formula; symmetry; theory; result
PtPdTa; Ama2, #40; r2SCAN; "C11 391 GPa; C12 150 GPa; C13 149 GPa; C22 419 GPa; C23 177 GPa; C33 413 GPa"
Ta₂NiCa₂O₈; C2/c, #15; r²SCAN+U; "Ni 3d electron count per atom (filled states) 8.2; band center ε_3d − E_VBM of occupied Ni states -2.42 eV; Ta 5d electron count per atom (filled states) 2.4; band center ε_5d − E_VBM of occupied Ta states -3.65 eV; O 2p electron count per atom (filled states) 5.0; band center ε_2p − E_VBM of occupied O states -2.35 eV"
CrAlInF₆; C2, #5; HSE06; largest sphere-integrated Cr moment magnitude 3.16 Bohr magnetons
CsCuS₂O₈; C2/m, #12; r2SCAN; "energy above the ground-state hull 15 meV per atom; crystal binding energy relative to isolated atoms 4.19 eV per atom; mass density 3.63 g/cm^3"
Mo₅W₄Ta; P4/mmm, #123; r2SCAN; worst-axis resistivity scaling figure of merit ρ0 × λ 9.93 ×10⁻¹⁶ Ω m²
C16H11OCl; P1; r²SCAN+rVV10; "density-of-states mass of conduction electrons 8.7 m₀; effective density of states for electrons at T = 300 K 6.4e+20 cm⁻³; energy separation between the two lowest conduction bands 1.49 eV; mh* 3.8 m₀; m*_DOS,h 3.2 m₀; valence band effective density of states Nv at 300 K 1.4e+20 cm⁻³"
CsFeH₃CP₂O₁₀; P2₁/c, #14; r²SCAN+U+rVV10; "nearest-neighbour H–O distance 0.99 Å; nearest-neighbour C–O distance 1.25 Å; nearest-neighbour P–O distance 1.51 Å; nearest-neighbour Fe–O distance 1.94 Å; nearest-neighbour Cs–O distance 3.03 Å"
Pd₄BaSi₄; I4/m, #87; r2SCAN; "reflectivity for light of wavelength 450 nm 54 %; reflectivity for light of wavelength 550 nm 51 %; reflectivity for light of wavelength 633 nm 48 %; reflectivity for light of wavelength 650 nm 47 %"
Nb₇B₄C₄; Immm, #71; r2SCAN; "interband contribution to ε2 at 3 eV 20; interband contribution to ε2 at 5 eV 12"
Np₂ScCs₃S₆; C2/m, #12; r²SCAN+rVV10; "energy above the ground-state hull 12 meV per atom; crystal binding energy relative to isolated atoms 4.85 eV per atom; mass density 5.35 g/cm^3; DFT+SOC formation energy -1.912 eV per atom"
NbFr₂SCl₅; I4mm, #107; r²SCAN+rVV10; bulk modulus K 15 GPa
Sn₉Ca₂Sr; P4/mmm, #123; r2SCAN; "L* value 93; CIELAB red-green coordinate a* -1; b* 3; CIE 1976 a,b chroma 3"
PdNi₃Zr₃As₄; Pm, #6; r2SCAN; "nearest-neighbour Ni–As distance 2.38 Å; nearest-neighbour Pd–As distance 2.48 Å; nearest-neighbour Zr–As distance 2.61 Å"
P-phase sodium niobate; Pbcm, #57; r²SCAN with spin–orbit coupling; "magnitude of the valence-band spin splitting 0.00 meV; valence-band spin-splitting coefficient α 0.00 eV Å; energy separation of the spin-split conduction bands 0.00 meV; spin-splitting strength α in the conduction band 0.00 eV Å"
CuHo₂B₈O₁₆; Pbam, #55; r2SCAN; "nearest-neighbour B–O distance 1.34 Å; nearest-neighbour Cu–O distance 1.97 Å; nearest-neighbour Ho–O distance 2.27 Å"
C₁₀H₅BrCl₂N₂; P2₁, #4; HSE06; computed energy band gap 4.4 eV
GaAu₆Ag₅; Immm, #71; r2SCAN; DOS at EF with SOC 0.28 per eV per atom
Ca3AuGa3Sn2; P-62m; r2SCAN; "mean Bader basin volume V_Bader of Ca 14.3 Å^3; mean Bader basin volume V_Bader of Au 28.7 Å^3; mean Bader basin volume V_Bader of Ga 21.8 Å^3; mean Bader basin volume V_Bader of Sn 36.0 Å^3"
GaCu₃Y₃; C2/m, #12; r2SCAN; "reflectivity for light of wavelength 450 nm 40 %; reflectivity for light of wavelength 550 nm 59 %; reflectivity for light of wavelength 633 nm 63 %; reflectivity for light of wavelength 650 nm 64 %"
TeSe₂; P2₁, #4; r²SCAN+rVV10; volume 31 Å^3/atom
Ag₅Pt₃; C2/m, #12; r2SCAN; volume 16 Å^3/atom
BiAg₂O₃; Pnna, #52; r2SCAN; "mean Bader basin volume V_Bader of Ag 19.0 Å^3; mean Bader basin volume V_Bader of Bi 15.4 Å^3; mean Bader basin volume V_Bader of O 12.7 Å^3"
Y₈As₃PTe₄; R3̄m, #166; r²SCAN+rVV10; volume 26 Å^3/atom
Zr5Ti5Ge6; Amm2; r2SCAN; "average QTAIM charge of Zr 1.14 e; average QTAIM charge of Ti 1.08 e; average QTAIM charge of Ge -1.85 e"
Au₄Mg₂Sr; I4/mmm, #139; r2SCAN; "interband contribution to ε2 at 0.5 eV 12; interband contribution to ε2 at 0.75 eV 19; interband contribution to ε2 at 1 eV 21; interband contribution to ε2 at 1.25 eV 27; interband contribution to ε2 at 1.5 eV 36; interband contribution to ε2 at 2 eV 22"
Y₂NaRbF₈; Pmmm, #47; r²SCAN shifted to the HSE06 gap; "RI at 589 nm (along a) 1.48; nb(589 nm) 1.47; refractive index at 589 nm for light polarized along c 1.48"
barium chlorate (Ba(ClO₃)₂); Fdd2, #43; r2SCAN; "C44 21.1 GPa; C55 13.8 GPa; C66 10.4 GPa"
Y₅Br₈; C2/m, #12; r²SCAN+rVV10; "hyperbolic spectral bandwidth Δ(ħω) 0.23 eV; mean interband ε″ (800–2500 nm) 2.3"
Ga₃Ni₅Ge₂; Cmcm, #63; r2SCAN; bulk modulus K 162 GPa
Fr2NaLuBr6; Fm-3m; r²SCAN+rVV10; "nearest-neighbour Lu–Br distance 2.72 Å; nearest-neighbour Na–Br distance 2.86 Å; nearest-neighbour Fr–Br distance 3.95 Å"
ZnPd₂Ti; I4/mmm, #139; r2SCAN; "shear modulus of elasticity 60.8 GPa; Young's modulus E 163 GPa; Poisson's coefficient ν 0.34; mass density 9.32 g/cm^3; bulk modulus under hydrostatic loading 173 GPa; universal anisotropy factor AU 2.3"
Sr8Bi5S; I-4; r²SCAN+rVV10; "mean Bader basin volume V_Bader of Sr 21.9 Å^3; mean Bader basin volume V_Bader of Bi 55.9 Å^3; mean Bader basin volume V_Bader of S 41.1 Å^3"